Simulation summary

We ran PBEsol on HSE06 geometries on Fe on Si's site in alpha-quartz SiO2 (P3221) (charge -1, spin 5/2, about C2 symmetry, nucleus: O with 2 Si at 1.61 to 1.63 Å, 4.31 Å from the atom with the most spin, mean of 2 alike) and found that its isotropic part of the ¹⁷O hyperfine tensor is -0.47 MHz, its uniaxial hyperfine constant b of the oxygen-17 nucleus (A∥ = a + 2b) is -0.32 MHz, its CQ(¹⁷O) is -4.79 MHz and its site spin magnetisation (Voronoi-cell integration) is 0.008 electrons. When Cl on O's site in monoclinic ZrO2 (P21/c) (charge 0, spin 1/2, on the O site with 3 Zr at a mean 2.09 Å, about C1 symmetry, nucleus: O with 4 Zr at 2.10 to 2.30 Å, 2.1 Å from the atom with the most spin) is calculated with r²SCAN on HSE06 geometries (remark: in a test radical the isotropic part was over 25% off the all-electron value), the isotropic part of the ¹⁷O hyperfine tensor is -2.89 MHz and the uniaxial hyperfine constant b of the oxygen-17 nucleus (A∥ = a + 2b) is -6.30 MHz. We ran r²SCAN on HSE06 geometries on the H_{i}-Al_{Hf} associate in baddeleyite-type HfO2 (charge +1, spin 1/2, about C1 symmetry, nucleus: O with 1 Al at 1.99 Å and 3 Hf at 2.21 to 2.61 Å, 2.47 Å from the atom with the most spin) (remark: a lower, rearranged state exists; in a test radical the isotropic part was over 25% off the all-electron value) and found that its isotropic part of the ¹⁷O hyperfine tensor is -25.8 MHz and its uniaxial hyperfine constant b of the oxygen-17 nucleus (A∥ = a + 2b) is -21.5 MHz. When the O_{i}-O_{i} associate in HfZrO4 (Pc, #7) (polar orthorhombic phase, Hf and Zr in alternate (001) planes, charge +1, spin 1/2, about C1 symmetry, nucleus: O with 2 Hf at 2.04 to 2.15 Å and 1 Zr at 2.19 Å, 2.44 Å from the atom with the most spin) is calculated with DD-PBE0 on HSE06 geometries (remark: this charge is never the stable one), the isotropic part of the ¹⁷O hyperfine tensor is -6.48 MHz, the uniaxial hyperfine constant b of the oxygen-17 nucleus (A∥ = a + 2b) is -9.84 MHz, the CQ(¹⁷O) is 1.22 MHz and the site spin magnetisation (Voronoi-cell integration) is 0.057 electrons. We ran r²SCAN on HSE06 geometries on interstitial Ga in InGaZnO4 (P2/m) (Ga and Zn ordered in rows, charge +2, spin 1/2, about Cs symmetry, nucleus: O with 1 Ga at 2.00 Å and 3 In at 2.12 to 2.21 Å, 2.12 Å from the atom with the most spin) (remark: this charge is never the stable one; in a test radical the isotropic part was over 25% off the all-electron value) and found that its isotropic part of the ¹⁷O hyperfine tensor is -60.1 MHz and its uniaxial hyperfine constant b of the oxygen-17 nucleus (A∥ = a + 2b) is -9.10 MHz. When the H_{i}-V_{Al} associate in corundum (Al2O3) (charge 0, spin 1, about C1 symmetry, nucleus: O with 4 Al at 1.87 to 2.01 Å, 2.5 Å from the atom with the most spin) is calculated with HSE (remark: the ground state is unsure), the isotropic part of the ¹⁷O hyperfine tensor is -8.25 MHz, the uniaxial hyperfine constant b of the oxygen-17 nucleus (A∥ = a + 2b) is -9.14 MHz, the site spin magnetisation (Voronoi-cell integration) is 0.102 electrons, the s contribution to the site's PAW-sphere spin magnetisation is 0.003 electrons and the PAW-sphere p spin population of the atom is 0.091 electrons.